At the MACE-MPA-0 (machine-learned potential) level, TiAgAl<sub>2</sub>(100) surface (#119) (9.7 Å slab) shows a surface energy of 1.50 J/m^2.

According to WC, a neutral Cd vacancy (site 2 of 3) in Cd3Hg3Se2Te4 (P1) (24-atom cell, from the pure elements) (remark: doubtful: it includes the strain energy of another functional's geometry) has an E<sub>f</sub> of 2.19 eV.

According to PBEsol, Fe<sub>4</sub>Co<sub>5</sub>Al<sub>3</sub> (#44) has an atomic volume of 11.1 Å³/atom.

According to MACE-MPA-0 (machine-learned potential), MgPb<sub>2</sub>S<sub>3</sub> (#71) (remark: without LO-TO splitting) has a highest Γ-point phonon frequency of 229 cm^-1.

At the LDA level, Fe2USi2 (I4/mmm, #139) shows a magnetic moment of 0.00 μB per atom.

According to PBEsol, a substitutional lanthanum impurity at the yttrium site (La<sub>Y</sub>) in Y<sub>2</sub>RuNi (#123) (substitution level 1/16) has an energy of substitution of 0.47 eV.

According to HLE17, a sheet of Cu2CrSe4 (I-42m) (1 layer) (remark: doubtful: the gap is so narrow that the bands may be crossed or inverted) has a theoretical band gap of 0.11 eV.

According to r2SCAN, a neutral Au-on-Ca antisite in CaLaAuSn (F-43m) (32-atom cell) has a mean outward relaxation of the nearest neighbours around the defect of 0.038 Å and a maximum host-atom displacement Δr<sub>max</sub> of 0.199 Å.